Simulation summary

According to r2SCAN meta-GGA, near-interfacial V_O defect with one F atom added, a-Al2O3 on a-SiO2 (d_int = 0.6 Å (in a-Al2O3, from interface #1)) (remark: one site in one model; includes a wider rearrangement of the stack; not checked against measurements) has a fluorine binding energy with respect to interstitial F 4.7 Å into amorphous SiO2 (positive = bound), Fermi level at the conduction-band minimum of amorphous Al2O3 of 0.74 eV.